DFT results

- W(110) + 3.5 Br nm⁻² (terrace), etch step *WBr3 + *Br → WBr4(g) (the W is an adatom, and takes Br from the terrace), 1.13 nm² cell: r2SCAN+rVV10 (remark: the saddle covers only part of the step; the saddle may be that of another motion) interatomic W-Br distance in the activated complex (bond made by the reaction) 3.95 Å, W-Br distance at the transition state, a bond that the reaction breaks, shorter of two 2.66 Å, W-Br distance at the transition state, a bond that the reaction breaks, longer of two 3.80 Å, lower bound on the barrier's imaginary frequency along the reaction coordinate at the transition state 32 1/cm